{"formula": "Pt7Pd", "sg": "Fm-3m", "case": "+0.75% biaxial strain in the (001) plane", "xc": "EAM (force field)", "volume [Å³ per atom]": 15.0}
{"formula": "Ti2ZrRuN4", "sg": "P-6m2", "case": "at 3 GPa", "xc": "r²SCAN", "density of states N(E) averaged over approximately EF ± 0.2 eV [states/eV per atom]": 0.712}
{"formula": "perchloronaphthalene", "sg": "P21/c, no. 14", "xc": "HSE06+D3(BJ)", "computed minimum direct band gap [eV]": 2.966}
{"formula": "rubidium barium zinc sulfide (Rb2BaZn2S4)", "sg": "P-1, no. 2", "case": "ordered P-1 structure with 50% unlike-atom pairs", "xc": "PET-MAD-S 1.6 (machine-learned potential)", "compression modulus [GPa]": 26}